Task: estimate the r2SCAN meta-GGA result for In incorporated on the Au sublattice (In_Au) (site 1 of 2) in Pd12Au3Sb in #123 (substituted fraction x = 1/6) (remark: doubtful).
Answer: substitution energy -1.84 eV

Q: What does BEEF-vdW give for the (11-20) facet of Co5Pd3 in #156 (slab thickness = 6.5 Å) (remark: doubtful: it includes the strain energy of another functional's geometry)?
A: The surface energy is 1.80 J/m².

Q: What does PET-MAD-S 1.6 (machine-learned potential) give for Pt3Au2Cu4 in C2/m?
A: The formation energy is -0.08 eV per atom.

Q: What does HSE06 hybrid DFT give for the (11-20) facet of Ti2NbMoC4 in #166 (slab thickness = 7.7 Å)?
A: The calculated band gap is 0.00 eV.

Task: estimate the HSE06 hybrid DFT result for the (1 1 0) facet of calcium squarate (CaC4O4) in #141 (slab thickness = 9.7 Å).
Answer: mean distance to the nearest neighbour 1.352 Å, distance between the film's outermost nuclei 9.087 Å and shortest distance between two atoms 1.202 Å

Task: estimate the DFT (PBEsol) result for ScRhPt2 in #123.
Answer: density of states within about 0.4 eV of the Fermi level 0.779 states/eV per atom

Q: What does HSE12 give for a film with its surfaces parallel to the (10-10) planes of Na3Ba3AsSb2 (film thickness ~7 Å, plane indexed on the ordered lattice, Ca replacing the outermost Ba atoms)?
A: The calculated band gap is 0.73 eV.

Q: What does r²SCAN+SOC give for Al substituting for Pt in Sr6RhPt in P-31c (1 in 4)?
A: The substitution energy is 2.32 eV.

Task: estimate the DFT (PBEsol) result for a film with its surfaces parallel to the (11-20) planes of CuCoS2 (film thickness ~12 Å, plane indexed on the ordered lattice, Ni replacing the outermost Co atoms).
Answer: work function 5.39 eV

Task: estimate the HSE06 hybrid DFT result for a neutral Cu vacancy defect (v_Cu) (site 3 of 3) in Sr2Cu4GeAs3 in #115 (relative to the pure elements, supercell of 30 atoms) (remark: doubtful: it includes the strain energy of another functional's geometry).
Answer: formation energy 0.76 eV

Task: estimate the DFT (PBEsol) result for Cd incorporated on the Bi sublattice (Cd_Bi) (site 3 of 4) in Bi4Ta2O11 in #2 (substituted fraction x = 1/8) (remark: doubtful: the cell isn't fully relaxed).
Answer: net spin moment of the cell 1 μB and largest spin moment on one atom 0.153 μB

Q: What does DFT (PBEsol) give for the (0 1 0) facet of NaBH3 in #2 (slab thickness = 12.7 Å)?
A: The electron affinity is 0.75 eV.

Q: What does r2SCAN meta-GGA give for the (1 0 1) facet of Zr2Ge in #140 (slab thickness = 6.2 Å)?
A: The mean distance to the nearest neighbour is 2.779 Å, the distance between the film's outermost nuclei is 4.660 Å and the shortest distance between two atoms is 2.733 Å.

Q: What does HSE06 hybrid DFT give for the (1 0 0) facet of Hf4ZrC2N3 in #12 (slab thickness = 9.3 Å) (remark: doubtful: it includes the strain energy of another functional's geometry)?
A: The surface energy is 2.94 J/m².

Q: What does HSE06 hybrid DFT give for a neutral Cr vacancy defect (v_Cr) in Ti3CrN4 in #47 (32 atoms per supercell) (remark: doubtful)?
A: The net spin moment of the cell is 6.01 μB.

Q: What does r2SCAN meta-GGA give for neutral interstitial Hf (Hf_i) in Ba3Hf2VO9 in #164 (relative to the pure elements, supercell of 30 atoms) (remark: doubtful)?
A: The formation energy is 5.01 eV.

Q: What does HSE12 give for a 2D sheet of LuH2Br?
A: The calculated widest gap near the Fermi level is 2.747 eV and the calculated gap between filled and empty levels is 2.747 eV.

Q: What does HISS give for the (11-20) surface of RbEuS2 in R-3m (8.3 Å film)?
A: The calculated band gap is 1.75 eV.

Q: What does HSE06 hybrid DFT give for the (10-11) facet of SrMn2F6 in #162 (slab thickness = 14.0 Å)?
A: The mean distance to the nearest neighbour is 2.123 Å, the distance between the film's outermost nuclei is 12.94 Å and the shortest distance between two atoms is 2.001 Å.

Task: estimate the WC result for the (010) surface of In2PSb in P21/m (11.0 Å film) (remark: doubtful: it includes the strain energy of another functional's geometry).
Answer: surface energy 0.49 J/m²

Q: What does optPBE-vdW give for S incorporated on the Te sublattice (S_Te) in PdTeI in #131 (substituted fraction x = 1/8) (remark: doubtful)?
A: The density of states within about 0.4 eV of the Fermi level is 0.506 states/eV per atom.

Q: What does DFT-LDA give for LiTl2TiCl6 in #164?
A: The density of states within about 0.2 eV of the Fermi level is 0.695 states/eV per atom, the spin polarisation near the Fermi level is 99.97 % and the largest spin moment on one atom is 0.827 μB.

Task: estimate the DFT (PBEsol) result for Pd3AgCu2 in #164.
Answer: volume 13.9 Å³ per atom

Q: What does WC give for a neutral Sc vacancy defect (v_Sc) (site 1 of 2) in YSc2In3N6 in #8 (relative to the pure elements, supercell of 24 atoms) (remark: doubtful: it includes the strain energy of another functional's geometry)?
A: The formation energy is 9.33 eV.

Q: What does DFT (PBEsol) give for Se incorporated on the Cl sublattice (Se_Cl) in CsO3Cl in #160 (substituted fraction x = 1/7)?
A: The net spin moment of the cell is 1 μB and the largest spin moment on one atom is 0.192 μB.

Task: estimate the DFT (PBEsol) result for Zr substituting for Hf in HfTiAl2 in P4/mmm (1 in 8).
Answer: substitution energy -0.18 eV

Q: What does DFT (PBEsol) give for the (1 1 0) facet of niobium diarsenide (NbAs2) in #12 (slab thickness = 9.3 Å)?
A: The work function is 4.96 eV.

Task: estimate the PBEsol+U+SOC result for a neutral Fe vacancy defect (v_Fe) (6-fold site) in GdFe5 in #191 (36 atoms per supercell).
Answer: density of states within about 0.4 eV of the Fermi level 1.091 states/eV per atom, net spin moment of the cell 10.19 μB, largest spin moment on one atom 7.004 μB and largest orbital moment on one atom, in size 0.048 μB

Task: estimate the r2SCAN meta-GGA result for the (1 0 0) facet of NbRuNiAl in #119 (slab thickness = 4.0 Å).
Answer: mean distance to the nearest neighbour 2.417 Å, distance between the film's outermost nuclei 2.162 Å and shortest distance between two atoms 2.334 Å

Task: estimate the HSE06 hybrid DFT result for WMoSeTe3 in #156.
Answer: calculated widest gap near the Fermi level 0.737 eV and calculated gap between filled and empty levels 0.737 eV

Q: What does r²SCAN+rVV10 give for Se substituting for Te (site 3 of 6) in Sc2Ge3Te6 in Cm (1 in 18)?
A: The lattice constant a is 7.032 Å, the lattice constant b is 4.060 Å, the lattice constant c is 22.13 Å, the mean distance from the doped site to its 3 nearest neighbours is 2.637 Å and the change in volume per atom is -0.320 %.

Q: What does DFT (PBEsol) give for the (1 0 0) facet of Co2PdNi in #119 (slab thickness = 3.6 Å)?
A: The net magnetic moment is 1.20 μB per atom.